DFT results

1. bare (110) face of molybdenum, reaction Mo(C6H6)2 → C12H11Mo* + H* (by C-H scission) at a full inhibitor layer of bis(dimethylamino)dimethylsilane (bound by SiMe2(NMe2)2 → SiC6H17N2* + ½ H2; 2.0 per nm²), cell footprint 1.54 nm²: r²SCAN+rVV10 (remark: an unconfirmed saddle; the inhibitors move aside, over an unknown barrier) Bader charge of the reacting Mo atom at the transition state 0.25 e, Bader charge of the reacting C atom at the transition state -0.29 e, Bader charge of the reacting H atom at the transition state -0.14 e